DFT results

Q: What does HSE06-D3//r2SCAN+rVV10 give for XeF2 adsorbate on the (101) surface of α-cristobalite SiO2 with a single silanol coverage of 4.9 per nm² (associative (non-dissociative) adsorption at 0.61 nm⁻²) (remark: the same calculation in r2SCAN+rVV10 missed its lab check; at best metastable, as a reacted form is lower in r2SCAN+rVV10)?
A: The adsorption energy, negative when adsorption is favourable is -0.61 eV.

Q: What does RPBE-D3//r2SCAN+rVV10 give for B2H6 on Si(100)-(2×1) bearing a NH2–H pair on every dimer in the same-side (non-alternating) arrangement along the row (associative (non-dissociative) adsorption at 0.85 nm⁻²) (remark: not checked against measurements)?
A: The adsorption energy, negative when adsorption is favourable is -0.25 eV.